Calculated properties

Q: What does r2SCAN molecular dynamics give for the recoil ejection of HfF from the surface of fluorinated monoclinic HfO2(001), with 7.6 bridging F per nm², then modified (O replaced by 2 F: 0.9 per nm²) (kick along the outward normal to the group HfF as a whole, which has 3 Hf-O and 3 Hf-F bonds to the surface and whose Hf lies 1.70 Å below the highest atom, 1.06 nm² cell at 0 K, one trajectory after a recoil of 16.03 eV, the departing fragment being the kicked atoms with any ligands that hung on them, less any that have broken away) (remark: may be off, as the trajectory didn't conserve energy well)?
A: The backward pull on the departing fragment at 140.45 fs is -0.36 eV/Å, the backward pull on the departing fragment at 171.56 fs is -0.04 eV/Å, the backward pull on the departing fragment at 201.56 fs is 0.05 eV/Å, the backward pull on the departing fragment at 231.56 fs is 0.22 eV/Å, the backward pull on the departing fragment at 266.17 fs is 1.84 eV/Å and the backward pull on the departing fragment at 303.17 fs is 0.32 eV/Å.